{"compound": "C10H14CuN4O12", "space_group": "P-1", "method": "r2SCAN+rVV10", "local magnetic moment on Cu [μ_B]": 0.69}
{"compound": "K2CeCuF8", "space_group": "P-1", "method": "r²SCAN", "local magnetic moment on Cu [μ_B]": 0.73}
{"compound": "Rb4AmF10", "space_group": "C2/m", "method": "r²SCAN", "local magnetic moment on Am [μ_B]": 3.81}
{"compound": "MnRuAs", "space_group": "P-62m", "method": "r²SCAN", "local magnetic moment on Mn [μ_B]": 3.90, "local magnetic moment on Ru [μ_B]": 0.21}
{"compound": "Hf4NbGa3", "space_group": "I4/mcm", "method": "r²SCAN", "local magnetic moment on Hf [μ_B]": 0.22, "local magnetic moment on Nb [μ_B]": -0.11}
{"compound": "Mn2CoAl", "space_group": "P4mm", "method": "r²SCAN", "local magnetic moment on Co [μ_B]": 1.45}
{"compound": "Y5Pt2In", "space_group": "I4/mcm", "method": "r²SCAN", "local magnetic moment on In [μ_B]": 0.03}
{"compound": "VMnPtGa", "space_group": "F-43m", "method": "r²SCAN", "local magnetic moment on V [μ_B]": -2.27, "local magnetic moment on Mn [μ_B]": 3.66, "local magnetic moment on Pt [μ_B]": 0.14}
{"compound": "fcc Fe", "method": "r²SCAN", "local magnetic moment on Fe [μ_B]": 2.93, "observed": "ordered moment = 0.7 μB (γ, for Fe, neutron diffraction)"}
{"compound": "NbCo10B3", "space_group": "Fm-3m", "method": "r²SCAN", "local magnetic moment on Nb [μ_B]": -0.23, "local magnetic moment on B [μ_B]": -0.08}
{"compound": "K4NaU3O12", "space_group": "Im-3m", "method": "r²SCAN", "local magnetic moment on U [μ_B]": 0.03}
{"compound": "Mn2TiGa", "space_group": "Fm-3m", "method": "r²SCAN", "local magnetic moment on Mn [μ_B]": 3.21, "local magnetic moment on Ti [μ_B]": -1.23, "local magnetic moment on Ga [μ_B]": -0.09}
{"compound": "LiTlUBr6", "space_group": "P-31c", "method": "r2SCAN+U", "local magnetic moment on U [μ_B]": 1.97}
{"compound": "YHfGe", "space_group": "I4/mmm", "method": "r²SCAN", "local magnetic moment on Y [μ_B]": 0.26, "local magnetic moment on Hf [μ_B]": 0.38, "local magnetic moment on Ge [μ_B]": -0.04}
{"compound": "FeRuIrSi", "space_group": "F-43m", "method": "r²SCAN", "local magnetic moment on Fe [μ_B]": 3.32, "local magnetic moment on Ru [μ_B]": 0.74, "local magnetic moment on Ir [μ_B]": 0.48}
{"compound": "FePd12Cu6", "space_group": "R-3", "method": "r²SCAN", "local magnetic moment on Fe [μ_B]": 3.59}
{"compound": "Ti6PtSn", "space_group": "Pm-3", "method": "r²SCAN", "local magnetic moment on Ti [μ_B]": 0.05}
{"compound": "MoMn2B4", "space_group": "Immm", "method": "r²SCAN", "local magnetic moment on Mo [μ_B]": -0.09, "local magnetic moment on Mn [μ_B]": 2.21}
{"compound": "Au2RuCl6", "space_group": "C2/c", "method": "r2SCAN+rVV10", "local magnetic moment on Ru [μ_B]": 1.09}
{"compound": "U2Co2Al", "space_group": "P4/mbm", "method": "r²SCAN", "local magnetic moment on U [μ_B]": 1.59, "local magnetic moment on Co [μ_B]": -0.63}
{"compound": "Cs3K3MnCl8", "space_group": "R-3m", "method": "r2SCAN+U+rVV10", "local magnetic moment on Mn [μ_B]": 4.55}
{"compound": "Rb2RhBr2F4", "space_group": "I4/mmm", "method": "r²SCAN", "local magnetic moment on Rh [μ_B]": 0.62, "local magnetic moment on F [μ_B]": 0.06}
{"compound": "La12Si6Bi", "space_group": "Im-3", "method": "r²SCAN", "local magnetic moment on La [μ_B]": 0.09, "local magnetic moment on Bi [μ_B]": -0.07}
{"compound": "Ti2CuBi3", "space_group": "P-4m2", "method": "r²SCAN", "local magnetic moment on Ti [μ_B]": 0.35}